First-principles data

## Y<sub>3</sub>PdAg<sub>2</sub>(110) surface (P4/mmm), 5.0 Å film
HSEsol results
density of states N(E) averaged over approximately E<sub>F</sub> ± 0.2 eV: 0.716 states/eV per atom

## AgCuZnGeTe<sub>4</sub> (I-4)
HISS results
density of states N(E) averaged over approximately E<sub>F</sub> ± 0.4 eV: 0.018 states/eV per atom

## W3VS5Se3 (P3m1)
PBEsol+DMFT results
highest long-lived on-site d-electron moment in the paramagnetic (PM) phase: 0.518 μB
highest instantaneous on-site magnetic moment of the d electrons: 1.843 μB

## SrTe<sub>2</sub>(100) surface (I4/mcm), 3.5 Å film
r2SCAN meta-GGA results
calculated energy band gap: 1.08 eV

## BeP2 (C2/c), Ga substituting for Be (site 2 of 2), 1 in 8
HSE06 hybrid DFT results
calculated max. energy gap near E<sub>F</sub>: 1.460 eV
calculated electronic gap between occupied and empty levels: 0.000 eV

## In<sub>2</sub>BiSe (Fddd)
DFT (PBEsol) results
density of states N(E) averaged over approximately E<sub>F</sub> ± 0.4 eV: 0.329 states/eV per atom

## InAl<sub>3</sub>As<sub>3</sub>Sb(11-20) surface (P3m1), 6.2 Å film
r2SCAN+rVV10+SOC results
remark: doubtful: it includes the strain energy of another functional's geometry
surface energy σ: 0.75 J m⁻²

## Sr<sub>2</sub>SnSb<sub>2</sub> (P4/mbm)
r2SCAN-L results
density of states N(E) averaged over approximately E<sub>F</sub> ± 0.4 eV: 0.543 states/eV per atom

## BaSr4O5 (C2/m)
MACE-MPA-0 (machine-learned potential) results
K<sub>0</sub>: 80 GPa

## KCdSbCl<sub>6</sub> (P312)
DFT (PBEsol) results
remark: without LO-TO splitting
top zone-centre optical mode: 246 1/cm

## La<sub>3</sub>Rh<sub>2</sub>NiSn<sub>3</sub>(10-10) surface (P-62m), 12.9 Å film
DFT-LDA results
calculated energy band gap: 0.00 eV

## Hf<sub>2</sub>PSe<sub>2</sub> (R-3m), Nb substitutional on Hf, 1 in 14
rVV10 results
density of states N(E) averaged over approximately E<sub>F</sub> ± 0.4 eV: 0.283 states/eV per atom